Computed values

Compound & System & Theory & Remark & C_Q(¹⁷O) [MHz] \\
\hline
amorphous Ga-Zn oxide (Ga:Zn = 5:1) & O atom (bonded to 3 Ga at 1.85 to 2.06 Å) (the higher in coupling of 2 such), defect-free, quenched sample 6 & HSE06 on r2SCAN geometries & such values missed their lab check; a learned potential made the glass & 6.09 \\